According to PBEsol, NbCrCo (Imma) (at 6 gigapascals) (remark: without LO-TO splitting) has a top zone-centre optical mode of 355 cm-1.

According to PBEsol0, RhAsS (Pmn21) (remark: doubtful) has a calculated band gap of 1.43 eV. When RhAsS (phase not stated) is measured, the band gap is 1.2 eV.

According to MACE-MPA-0 (machine-learned potential), In2SbBi (I-42d) has a lowest Γ-point phonon frequency excluding acoustic modes (imaginary reported as negative) of 35.03 cm-1.

At the r²SCAN+rVV10 level, CsGaS2 (R-3m) shows an E_form of -1.02 eV per atom.